Calculated properties

With HISS, we obtain for Al₂BaNiZn (I4mm) a density of states within about 0.2 eV of the Fermi level of 0.514 states/eV per atom.
Calculations on Cr3Si-type Nb₃Sb ((110) biaxial strain, ε = +1.2%) with PBEsol yield a density of states within about 0.2 eV of the Fermi level of 0.593 states/eV per atom, an energy relative to the unstrained cell of 4.915 meV/atom and a mean in-plane stress, positive in tension of 3.598 GPa.
With HISS, we obtain for Ca₃GaZn₂ (P4/mmm) a density of states within about 0.2 eV of the Fermi level of 0.473 states/eV per atom.
With PBEsol, we obtain for Ag₂BaP₂ (I4/mmm) (lattice fixed to that of BaCu₂P₂) a density of states within about 0.2 eV of the Fermi level of 0.462 states/eV per atom.
Calculations on Ga₆ScY₂ (P6/mmm) with LDA (VWN) yield a density of states within about 0.2 eV of the Fermi level of 0.456 states/eV per atom.
Calculations on Al₃AsInN₃ (R3m) (+1.5% biaxial strain in (0001), no Poisson relaxation) with HSE12s+SOC yield a density of states within about 0.2 eV of the Fermi level of 0.076 states/eV per atom, an energy relative to the unstrained cell of 6.346 meV/atom and a mean in-plane stress, positive in tension of 4.487 GPa.
Calculations on CuGaY₂ (P4/mmm) with AM05 yield a density of states within about 0.2 eV of the Fermi level of 0.738 states/eV per atom and a mean Fermi velocity of 3.304 10⁵ m/s.
Calculations on Ag₇Pt (Fm3̄m) with HSE06 yield a density of states within about 0.2 eV of the Fermi level of 0.190 states/eV per atom.
With r²SCAN+SOC, we obtain for Al₂CaZn₂ (P4/nmm) (remark: doubtful) a density of states within about 0.2 eV of the Fermi level of 0.307 states/eV per atom.
Calculations on CuMnZn₆ (P4/mmm) with r²SCAN+rVV10 yield a density of states within about 0.2 eV of the Fermi level of 0.268 states/eV per atom, a spin polarisation near the Fermi level of -24.14 % and a largest spin moment on one atom of 3.616 μB.
With rev-vdW-DF2, we obtain for AsBaHHg (P4/nmm) a density of states within about 0.2 eV of the Fermi level of 0.141 states/eV per atom.
Calculations on B19 NbPt with rSCAN yield a density of states within about 0.2 eV of the Fermi level of 0.831 states/eV per atom and a mean Fermi velocity of 4.212 10⁵ m/s.
Calculations on WPt5 (P-62m) (+3% uniaxial strain along [1-100]) with optB88-vdW yield a density of states within about 0.2 eV of the Fermi level of 1.117 states/eV per atom, an energy relative to the unstrained cell of 9.300 meV/atom and a uniaxial stress, positive in tension of 5.814 GPa.
With optB88-vdW, we obtain for GeHf (Cmcm) a density of states within about 0.2 eV of the Fermi level of 0.407 states/eV per atom.
With r²SCAN+SOC, we obtain for Al₃Ru₄Ti (I4/mmm) a density of states within about 0.2 eV of the Fermi level of 0.715 states/eV per atom.
Calculations on Y2GeC (R-3m) with rMS-RPBEl yield a density of states within about 0.2 eV of the Fermi level of 0.258 states/eV per atom and a mean Fermi velocity of 6.585 10⁵ m/s.